Simulation summary

[rev-vdW-DF2] a layer of atomic F on the W(110) surface, 10.5 F atoms/nm² (remark: this method missed its lab check on pure metals): mean adsorption energy per F atom (F taken from gaseous HF minus ½ H2, negative if exothermic) = -1.26 eV
[PBEsol ΔSCF on HSE06 geometries] Al2O3-covered, cation-terminated In0.5Ga0.5As(001), In atom (bonded to 2 O at 2.15 to 2.21 Å and 2 As at 2.58 to 2.61 Å; 3.1 Å from the defect's centre; 0.6 Å into the In0.5Ga0.5As from the interface) at an O vacancy (charge +2; at the interface) in a stack (remark: atoms' shifts narrowly missed their lab check; one small model of the interface; the alloy is an ordered stand-in): core-level In 3d binding-energy shift (relative to the mean line inside the In0.5Ga0.5As without the defect) = 0.81 eV, initial-state part of the In 3d shift (relative to the mean line inside the In0.5Ga0.5As without the defect) = 0.49 eV, final-state (screening) part of the In 3d shift (relative to the mean line inside the In0.5Ga0.5As without the defect) = 0.32 eV
[LC-ωPBE-D3(BJ)/SMD//B3LYP-D4] aqueous-phase reaction of H2O with Si(SiH3)F2-SiH3 (Si cluster model) that breaks the Si-Si bond, in water alone, 1 additional explicit solvent water, direct route with no adduct (remark: this method missed its lab check): Gibbs energy barrier at 25 °C (largest rise from the reactants or any minimum reached first) = 123.3 kJ/mol, log10 of the Eyring rate per bond in s⁻¹ (25 °C, in pure water) = -8.8
[HSE06 on r²SCAN geometries] amorphous oxide of Ga and Zn in the atomic ratio 5:1, Ga atom (neighbours O at 1.82, 1.90 and 1.93 Å; H at 1.54 Å; nearest metal Zn at 3.05 Å; 1.54 Å from the defect) at an O vacancy with one H 2.8 Å away (charge -1; as H on metal; the missing O was bonded to 3 Ga; the metals nearest to the vacant site are Ga at 1.5 Å, Ga at 1.6 Å, Ga at 2.3 Å, Ga at 2.9 Å and Ga at 3.1 Å) (remark: such values missed their lab check; a learned potential made the glass; metals trap two of the electrons): quadrupole coupling C_Q of ⁷¹Ga = -24.6 MHz, field-gradient asymmetry η = 0.69
[r²SCAN+rVV10] fluorine-passivated Si(100)-2×1 surface with one fluorine atom on each dimer atom, etch step F(g) → F (on the site's neighbour Si), with the surface's Si-Si parted (the first reaction of F• near the Si-Si back bond of (*Ge)(*Si)(*SiF)SiF; Ge in place of one of the site's Si neighbours), A_cell = 1.18 nm² (remark: not checked against measurements): reaction energy (from the separated reactants to the product) = -3.35 eV
[r²SCAN ΔSCF on r²SCAN+rVV10 geometries] bare m-HfO2(-111) surface, Cl atom (bonded to Cl) of intact adsorbed Cl2, θ = 0.76 nm⁻² (remark: its lab check passed, but had no case like this; at best metastable, as a reacted form is lower; less sure, as electrons probably drifted into a level that the hole pulls down): core-level Cl 2p3/2 binding energy (from the vacuum level of the adsorbate-free surface, calibrated to one measured line) = 205.19 eV
[harmonic transition-state theory on optB88-vdW//rev-vdW-DF2] elementary step Ru(cyclo[CCHCHCHCHCH])(CHD)* → Ru(CHD)* + cyclo[CCHCHCHCHCH]* over Ru(0001), chd: 1,3-cyclohexadiene (remark: the same calculation in rev-vdW-DF2 missed its lab check on barriers; an adsorbate's ring lies on the surface, and has nearly left its metal): log10 of the forward rate constant in s⁻¹ (200 °C) = 7.5, log10 of the forward rate constant in s⁻¹ (300 °C) = 8.5, log10 of the forward rate constant in s⁻¹ (400 °C) = 9.2
[r2SCAN meta-GGA] amorphous In-Ga-Zn-O (In:Ga:Zn = 3:1:1), Ga atom (bonded to 4 O; to 5 O without the defect; 3.98 Å from the defect) at interstitial H (charge -1; as H on metal; nearest metals Ga at 1.8 Å, In at 1.9 Å, Zn at 3.0 Å, In at 3.4 Å and In at 3.4 Å) (remark: such values missed their lab check; a learned potential made the glass; usually not the lowest form at this charge): quadrupole coupling C_Q of ⁷¹Ga = -13.5 MHz, field-gradient asymmetry η = 0.25
[optB88-vdW] tungsten sulfide (WS2) (space group P6_3/mmc), 2H polytype, [10-10] uniaxial tension, all other stress components zero: true tensile stress (at 30% tensile strain) = 25.8 GPa
[harmonic transition-state theory on rev-vdW-DF2] reaction Me-amd* → CH3CNCH3* + CH3N* on Sc/Si-terminated ScSi(010) (axes c < a < b), Me-amd: N,N'-dimethylacetamidinate (remark: this method missed its lab check on barriers; the surface itself rearranges; the barrier may be too low, as DFT didn't follow the whole path): log10 of the forward rate constant in s⁻¹ (200 °C) = -4.0, log10 of the forward rate constant in s⁻¹ (300 °C) = -1.2, log10 of the forward rate constant in s⁻¹ (400 °C) = 0.8, log10 of the backward rate constant in s⁻¹ (300 °C, per site at unit coverages) = 4.1
[TASK] interstitial Na near the interface of HfO2/SiO2 on Si(001) (model 2), 2.8 Å into the amorphous SiO2 from interface 3, the second interface of SiO2 with HfO2, bonded to 2 O at charge +1 (remark: one site in one model; shallow levels aren't counted): stable charge across the gap of Si = 1 e
[r2SCAN meta-GGA] rutile GeO2:Mo (P42/mnm) with Mo_Ge on 6.25% of Ge sites, 2.2×10²¹ cm⁻³, neutral dopants in a periodic supercell, undoped r2SCAN lattice parameters, without SOC (remark: not checked against measurements; other states lie between the host-like edges): computed change in the band gap on doping (between the host-like band edges) = 0.312 eV
[r²SCAN-D4//ωB97X-D3(BJ)] homogeneous gas reaction in which W(CH3)F5 and Al(CH3)3 swap ligands to yield W(CH3)2F4 and Al(CH3)2F (remark: not checked against measurements): reaction enthalpy at 298 K = -70.0 kJ/mol
[HSE06 hybrid DFT] HfSiO4 (space group I41/amd), B on Si's site next to N on O's site, charge +3, spin 1/2, about C1 symmetry, nucleus: B with 4 O at 1.41 to 1.62 Å, part of the defect, 2.82 Å from the atom with the most spin (remark: in a test radical the isotropic part was over 25% off the all-electron value): isotropic ¹¹B hyperfine coupling a = 0.47 MHz, axial ¹¹B hyperfine coupling b (A∥ = a + 2b) = 0.96 MHz
[LAK with a full core hole on r²SCAN geometries] amorphous In-Ga-Zn oxide (In:Ga:Zn = 1:4:1), O atom (neighbours Ga at 1.87 Å (which has 4 O), Ga at 1.94 Å (6 O), Zn at 1.95 Å (4 O), Zn at 2.39 Å (5 O)), defect-free, quenched sample 8, 1 eV broadening, energy scale calibrated to ZnO's measured peak (remark: not checked against measurements; a learned potential made the glass): peak cross-section of the O K-edge absorption (1st of 3 peaks) = 0.90 Mb, peak cross-section of the O K-edge absorption (2nd of 3 peaks) = 1.12 Mb, peak cross-section of the O K-edge absorption (3rd of 3 peaks) = 0.98 Mb
[HSE06 hybrid DFT] Cl occupying the oxygen site in underdense a-InGaZnO4 (ρ = 4.75 g cm⁻³), O site with nearest neighbors before doping at 1.95, 2.00, 2.05 Å (Zn) and 2.06 Å (In), EC − EF = 0, energies referred to ½Cl2 and ½O2 (remark: a learned potential made the glass; not checked against measurements; one site in one model; includes a lasting rearrangement of the glass): formation energy (charge +1) = 1.21 eV